{"formula": "amorphous mixed oxide of indium, gallium and zinc in the atomic proportions 2:1:3", "case": "O atom (bonded to 1 In, 1 Ga and 1 Zn; 3.34 Å from the defect) at an O vacancy (charge 0; the missing O was bonded to 1 In and 2 Zn; nearest metals Zn at 1.2 Å, In at 1.8 Å, Zn at 2.5 Å, Zn at 3.3 Å and Zn at 3.3 Å)", "xc": "LAK on r²SCAN geometries", "remark": "such values missed their lab check; a learned potential made the glass", "NQCC C_Q for ¹⁷O [MHz]": 4.21}
{"formula": "amorphous mixed oxide of indium, gallium and zinc in the atomic proportions 1:4:1", "case": "O atom (bonded to 3 Ga at 1.83 to 1.90 Å), defect-free, quenched sample 4", "xc": "HSE06 on r²SCAN geometries", "remark": "such values missed their lab check; a learned potential made the glass", "NQCC C_Q for ¹⁷O [MHz]": 6.00}
{"formula": "amorphous Ga-Zn oxide (Ga:Zn = 2:1)", "case": "O atom (bonded to 2 Ga and 1 Zn; 2.65 Å from the defect) at interstitial H (charge +1; as a hydroxyl; nearest metals Ga at 2.3 Å, Ga at 2.6 Å, Ga at 2.7 Å, Ga at 3.1 Å and Ga at 3.3 Å)", "xc": "HSE06 on r²SCAN geometries", "remark": "such values missed their lab check; a learned potential made the glass; includes a lasting rearrangement of the glass", "NQCC C_Q for ¹⁷O [MHz]": 5.49}
{"formula": "amorphous In-Ga-Zn oxide (In:Ga:Zn = 3:1:1)", "case": "O atom (bonded to 2 In and 2 Zn; 3.03 Å from the defect) at an O vacancy holding one H (charge +1; as H on metal; the missing O was bonded to 2 In and 2 Zn; nearest metals Zn at 1.5 Å, In at 2.2 Å, In at 2.3 Å, Zn at 2.3 Å and Zn at 3.4 Å)", "xc": "DFT-r2SCAN", "remark": "such values missed their lab check; a learned potential made the glass", "NQCC C_Q for ¹⁷O [MHz]": -2.11, "asymmetry parameter of the nuclear quadrupole interaction": 0.32}
{"formula": "amorphous mixed oxide of indium, gallium and zinc in the atomic proportions 5:1:3", "case": "O atom (bonded to 2 In and 2 Zn; 3.98 Å from the defect) at interstitial H (charge -1; as a hydroxyl; nearest metals In at 2.5 Å, In at 2.5 Å, Zn at 2.5 Å, In at 2.6 Å and In at 2.7 Å)", "xc": "HSE06 on r²SCAN geometries", "remark": "such values missed their lab check; a learned potential made the glass; it may ionize in a larger cell; metals trap two of the electrons, and in HSE06 such forms are almost never as stable as charge +1; includes a lasting rearrangement of the glass", "NQCC C_Q for ¹⁷O [MHz]": 2.80}
{"formula": "non-crystalline Ga-Zn oxide of metal composition Ga:Zn = 5:1", "case": "O atom (bonded to 2 Ga and 1 Zn; 2.85 Å from the defect) at an O vacancy (charge 0; the missing O was bonded to 3 Ga; nearest metals Ga at 1.5 Å, Ga at 1.5 Å, Ga at 2.0 Å, Ga at 3.2 Å and Zn at 3.3 Å)", "xc": "HSE06 on r²SCAN geometries", "remark": "such values missed their lab check; a learned potential made the glass", "NQCC C_Q for ¹⁷O [MHz]": 5.64}
{"formula": "non-crystalline In-Zn oxide of metal composition In:Zn = 1:3", "case": "O atom (bonded to 1 In and 3 Zn; 2.95 Å from the defect) at interstitial H (charge -1; as a hydroxyl; nearest metals Zn at 2.3 Å, Zn at 2.4 Å, Zn at 2.4 Å, In at 2.7 Å and Zn at 2.8 Å)", "xc": "LAK on r²SCAN geometries", "remark": "such values missed their lab check; a learned potential made the glass; it may ionize in a larger cell; metals trap two of the electrons, and in HSE06 such forms are almost never as stable as charge +1; includes a lasting rearrangement of the glass; the sign means little, as η is near 1", "NQCC C_Q for ¹⁷O [MHz]": -2.58}
{"formula": "non-crystalline In2O3", "case": "O atom (bonded to 4 In at 2.15 to 2.23 Å), defect-free, quenched sample 6", "xc": "HSE06 on r²SCAN geometries", "remark": "such values missed their lab check; a learned potential made the glass", "NQCC C_Q for ¹⁷O [MHz]": 1.36}
{"formula": "non-crystalline Ga-Zn oxide of metal composition Ga:Zn = 1:5", "case": "O atom (bonded to 1 Ga and 3 Zn at 1.84 to 2.07 Å), defect-free, quenched sample 4", "xc": "HSE06 on r²SCAN geometries", "remark": "such values missed their lab check; a learned potential made the glass", "NQCC C_Q for ¹⁷O [MHz]": 3.14}
{"formula": "amorphous mixed oxide of indium, gallium and zinc in the atomic proportions 1:1:2", "case": "O atom (bonded to 2 In and 1 Ga; 2.85 Å from the defect) at an O vacancy with one H 3.4 Å away (charge -1; as H on metal; the missing O was bonded to 1 Ga and 3 Zn; the metals nearest to the vacant site are Zn at 1.5 Å, Ga at 1.6 Å, Zn at 2.8 Å, Zn at 3.3 Å and Zn at 3.4 Å)", "xc": "HSE06 on r²SCAN geometries", "remark": "such values missed their lab check; a learned potential made the glass; metals trap two of the electrons, and in HSE06 such forms are almost never as stable as charge +1", "NQCC C_Q for ¹⁷O [MHz]": 5.21}
{"formula": "amorphous Ga-Zn oxide (Ga:Zn = 1:1)", "case": "O atom (bonded to 3 Ga; 3.60 Å from the defect) at interstitial H (charge -1; as H on metal; nearest metals Zn at 1.6 Å, Zn at 2.0 Å, Zn at 3.2 Å, Ga at 3.2 Å and Zn at 3.5 Å)", "xc": "HSE06 on r²SCAN geometries", "remark": "such values missed their lab check; a learned potential made the glass; usually not the lowest form at this charge", "NQCC C_Q for ¹⁷O [MHz]": 6.42}
{"formula": "non-crystalline In-Ga oxide of metal composition In:Ga = 1:5", "case": "O atom (bonded to 3 Ga; 2.59 Å from the defect) at an O vacancy holding one H (charge -1; as H on metal; the missing O was bonded to 3 Ga; nearest metals Ga at 1.4 Å, Ga at 1.9 Å, Ga at 2.0 Å, Ga at 3.2 Å and Ga at 3.5 Å)", "xc": "LAK on r²SCAN geometries", "remark": "such values missed their lab check; a learned potential made the glass; metals trap two of the electrons, and in HSE06 such forms are almost never as stable as charge +1", "NQCC C_Q for ¹⁷O [MHz]": 5.98}
{"formula": "amorphous mixed oxide of indium, gallium and zinc in the atomic proportions 2:1:2", "case": "O atom (bonded to 2 In and 1 Zn; to 2 In, 1 Ga and 1 Zn without the defect; 2.26 Å from the defect) at an O vacancy (charge +2; the missing O was bonded to 3 In; nearest metals In at 2.3 Å, In at 2.4 Å, In at 2.5 Å, Zn at 3.2 Å and In at 3.4 Å)", "xc": "LAK on r²SCAN geometries", "remark": "such values missed their lab check; a learned potential made the glass; includes a lasting rearrangement of the glass", "NQCC C_Q for ¹⁷O [MHz]": 5.22}
{"formula": "non-crystalline In-Zn oxide of metal composition In:Zn = 1:5", "case": "O atom (bonded to 4 Zn; 2.79 Å from the defect) at interstitial H (charge -1; as H on metal; nearest metals Zn at 1.6 Å, Zn at 1.9 Å, Zn at 2.1 Å, Zn at 3.0 Å and Zn at 3.1 Å)", "xc": "LAK on r²SCAN geometries", "remark": "such values missed their lab check; a learned potential made the glass; usually not the lowest form at this charge; the sign means little, as η is near 1", "NQCC C_Q for ¹⁷O [MHz]": 1.57}
{"formula": "amorphous In-Ga oxide (In:Ga = 1:2)", "case": "O atom (bonded to 2 In and 1 Ga; 3.59 Å from the defect) at an O vacancy (charge +2; the missing O was bonded to 2 In and 1 Ga; nearest metals Ga at 2.0 Å, In at 2.1 Å, In at 2.5 Å, In at 3.0 Å and In at 3.2 Å)", "xc": "LAK on r²SCAN geometries", "remark": "such values missed their lab check; a learned potential made the glass", "NQCC C_Q for ¹⁷O [MHz]": 4.92}
{"formula": "InGaZnO4 (amorphous, low density, 4.75 g/cm³)", "case": "O atom (bonded to 2 In and 1 Zn; 3.79 Å from the defect) at an O vacancy holding two H (charge 0; as two H on metals; the missing O was bonded to 2 In, 1 Ga and 1 Zn; nearest metals In at 2.0 Å, Ga at 2.3 Å, Zn at 2.6 Å, In at 2.6 Å and Zn at 3.5 Å)", "xc": "HSE06 on r²SCAN geometries", "remark": "such values missed their lab check; a learned potential made the glass; includes a lasting rearrangement of the glass", "NQCC C_Q for ¹⁷O [MHz]": 5.20}
{"formula": "amorphous mixed oxide of indium, gallium and zinc in the atomic proportions 3:2:1", "case": "O atom (bonded to 2 Ga and 1 Zn; 3.80 Å from the defect) at interstitial H (charge +1; as a hydroxyl; nearest metals In at 2.6 Å, In at 2.6 Å, Ga at 2.6 Å, Ga at 2.7 Å and In at 3.0 Å)", "xc": "DFT-r2SCAN", "remark": "such values missed their lab check; a learned potential made the glass", "NQCC C_Q for ¹⁷O [MHz]": 4.90, "asymmetry parameter of the nuclear quadrupole interaction": 0.68}
{"formula": "non-crystalline In-Ga oxide of metal composition In:Ga = 1:1", "case": "O atom (bonded to 1 In and 2 Ga at 1.89 to 2.10 Å), defect-free, quenched sample 6", "xc": "HSE06 on r²SCAN geometries", "remark": "such values missed their lab check; a learned potential made the glass", "NQCC C_Q for ¹⁷O [MHz]": 6.14}
{"formula": "non-crystalline In-Ga oxide of metal composition In:Ga = 3:1", "case": "O atom (bonded to 4 In; 3.14 Å from the defect) at an O vacancy (charge +2; the missing O was bonded to 3 In and 1 Ga; nearest metals Ga at 2.0 Å, In at 2.3 Å, In at 2.7 Å, In at 2.8 Å and In at 3.1 Å)", "xc": "DFT-r2SCAN", "remark": "such values missed their lab check; a learned potential made the glass", "NQCC C_Q for ¹⁷O [MHz]": 2.07, "asymmetry parameter of the nuclear quadrupole interaction": 0.68}
{"formula": "non-crystalline Ga-Zn oxide of metal composition Ga:Zn = 1:2", "case": "O atom (of a hydroxyl; neighbours Zn at 1.91 Å (which has 4 O), Zn at 2.03 Å (4 O), Zn at 2.19 Å (5 O); H at 1.027 Å; 1.03 Å from the defect) at interstitial H (charge -1; as a hydroxyl; nearest metals Zn at 2.2 Å, Zn at 2.4 Å, Zn at 2.5 Å, Zn at 2.6 Å and Zn at 2.7 Å)", "xc": "HSE06 on r²SCAN geometries", "remark": "such values missed their lab check; a learned potential made the glass; metals trap two of the electrons, and in HSE06 such forms are almost never as stable as charge +1; includes a lasting rearrangement of the glass", "NQCC C_Q for ¹⁷O [MHz]": 4.08, "asymmetry parameter of the nuclear quadrupole interaction": 0.38}
{"formula": "amorphous mixed oxide of indium, gallium and zinc in the atomic proportions 2:3:1", "case": "O atom (bonded to 3 Ga at 1.84 to 1.98 Å), defect-free, quenched sample 5", "xc": "DFT-r2SCAN", "remark": "such values missed their lab check; a learned potential made the glass", "NQCC C_Q for ¹⁷O [MHz]": 5.90, "asymmetry parameter of the nuclear quadrupole interaction": 0.48}
{"formula": "amorphous mixed oxide of indium, gallium and zinc in the atomic proportions 4:1:1", "case": "O atom (bonded to 4 In; 3.85 Å from the defect) at interstitial H (charge +1; as a hydroxyl; nearest metals Zn at 2.5 Å, In at 2.6 Å, In at 2.6 Å, In at 3.3 Å and Zn at 3.4 Å)", "xc": "DFT-r2SCAN", "remark": "such values missed their lab check; a learned potential made the glass", "NQCC C_Q for ¹⁷O [MHz]": -3.08, "asymmetry parameter of the nuclear quadrupole interaction": 0.67}
{"formula": "amorphous mixed oxide of indium, gallium and zinc in the atomic proportions 10:1:1", "case": "O atom (bonded to 3 In and 1 Zn; 2.74 Å from the defect) at an O vacancy holding two H (charge 0; as two H on metals; the missing O was bonded to 3 In and 1 Ga; nearest metals Ga at 1.8 Å, In at 2.3 Å, In at 2.4 Å, In at 2.5 Å and In at 3.6 Å)", "xc": "LAK on r²SCAN geometries", "remark": "such values missed their lab check; a learned potential made the glass; includes a lasting rearrangement of the glass; the sign means little, as η is near 1", "NQCC C_Q for ¹⁷O [MHz]": -1.14}
{"formula": "amorphous In-Zn oxide (In:Zn = 5:1)", "case": "O atom (bonded to 3 In and 1 Zn; 2.99 Å from the defect) at interstitial H (charge -1; as H on metal; nearest metals In at 1.9 Å, In at 1.9 Å, In at 3.2 Å, In at 3.2 Å and In at 3.5 Å)", "xc": "DFT-r2SCAN", "remark": "such values missed their lab check; a learned potential made the glass; usually not the lowest form at this charge; includes a lasting rearrangement of the glass", "NQCC C_Q for ¹⁷O [MHz]": 3.08, "asymmetry parameter of the nuclear quadrupole interaction": 0.07}
{"formula": "amorphous In-Zn oxide (In:Zn = 1:1)", "case": "O atom (bonded to 2 In and 2 Zn; 2.84 Å from the defect) at an O vacancy with one H 2.2 Å away (charge -1; as H on metal; the missing O was bonded to 2 In and 1 Zn; the metals nearest to the vacant site are Zn at 1.7 Å, In at 1.7 Å, In at 1.9 Å, Zn at 3.1 Å and Zn at 3.5 Å)", "xc": "HSE06 on r²SCAN geometries", "remark": "such values missed their lab check; a learned potential made the glass; it may ionize in a larger cell; metals trap two of the electrons, and in HSE06 such forms are almost never as stable as charge +1", "NQCC C_Q for ¹⁷O [MHz]": 1.52}
{"formula": "amorphous In-Ga-Zn oxide (In:Ga:Zn = 1:2:1)", "case": "O atom (bonded to 1 In, 1 Ga and 1 Zn; 2.89 Å from the defect) at an O vacancy holding one H (charge -1; as H on metal; the missing O was bonded to 2 Ga and 1 Zn; nearest metals Ga at 1.4 Å, Ga at 2.1 Å, Zn at 2.6 Å, Ga at 2.9 Å and Ga at 3.1 Å)", "xc": "DFT-r2SCAN", "remark": "such values missed their lab check; a learned potential made the glass; it may ionize in a larger cell; metals trap two of the electrons, and in HSE06 such forms are almost never as stable as charge +1", "NQCC C_Q for ¹⁷O [MHz]": 5.44, "asymmetry parameter of the nuclear quadrupole interaction": 0.10}
{"formula": "amorphous mixed oxide of indium, gallium and zinc in the atomic proportions 1:3:6", "case": "O atom (bonded to 2 Ga and 1 Zn at 1.85 to 2.00 Å), defect-free, quenched sample 5", "xc": "DFT-r2SCAN", "remark": "such values missed their lab check; a learned potential made the glass", "NQCC C_Q for ¹⁷O [MHz]": 4.44, "asymmetry parameter of the nuclear quadrupole interaction": 0.65}
{"formula": "amorphous In-Ga-Zn oxide (In:Ga:Zn = 1:3:2)", "case": "O atom (bonded to 1 In, 1 Ga and 2 Zn; 2.77 Å from the defect) at an O vacancy holding one H (charge +1; as H on metal; the missing O was bonded to 3 Ga; nearest metals Ga at 1.8 Å, Ga at 1.8 Å, Ga at 3.3 Å, Ga at 3.4 Å and Ga at 3.4 Å)", "xc": "LAK on r²SCAN geometries", "remark": "such values missed their lab check; a learned potential made the glass; the sign means little, as η is near 1", "NQCC C_Q for ¹⁷O [MHz]": -2.09}
{"formula": "amorphous In-Ga-Zn oxide (In:Ga:Zn = 1:1:4)", "case": "O atom (bonded to 1 In, 1 Ga and 1 Zn; 3.12 Å from the defect) at interstitial H (charge -1; as H on metal; nearest metals Zn at 1.6 Å, Zn at 1.7 Å, Ga at 3.0 Å, Ga at 3.1 Å and Zn at 3.6 Å)", "xc": "HSE06 on r²SCAN geometries", "remark": "such values missed their lab check; a learned potential made the glass; usually not the lowest form at this charge", "NQCC C_Q for ¹⁷O [MHz]": 5.45}
{"formula": "non-crystalline In-Zn oxide of metal composition In:Zn = 1:2", "case": "O atom (bonded to 3 In and 1 Zn; 3.71 Å from the defect) at interstitial H (charge +1; as a hydroxyl; nearest metals Zn at 2.4 Å, Zn at 2.4 Å, Zn at 2.5 Å, Zn at 2.6 Å and In at 2.8 Å)", "xc": "HSE06 on r²SCAN geometries", "remark": "such values missed their lab check; a learned potential made the glass", "NQCC C_Q for ¹⁷O [MHz]": -2.29}
{"formula": "non-crystalline Ga2O3", "case": "O atom (bonded to 3 Ga; 2.92 Å from the defect) at an O vacancy with one H 2.1 Å away (charge -1; as H on metal; the missing O was bonded to 3 Ga; the metals nearest to the vacant site are Ga at 1.4 Å, Ga at 1.6 Å, Ga at 2.2 Å, Ga at 3.2 Å and Ga at 3.6 Å)", "xc": "HSE06 on r²SCAN geometries", "remark": "such values missed their lab check; a learned potential made the glass; metals trap two of the electrons", "NQCC C_Q for ¹⁷O [MHz]": 6.40}
{"formula": "non-crystalline In-Zn oxide of metal composition In:Zn = 2:1", "case": "O atom (bonded to 3 In and 1 Zn at 2.01 to 2.35 Å), defect-free, quenched sample 5", "xc": "DFT-r2SCAN", "remark": "such values missed their lab check; a learned potential made the glass", "NQCC C_Q for ¹⁷O [MHz]": 2.52, "asymmetry parameter of the nuclear quadrupole interaction": 0.79}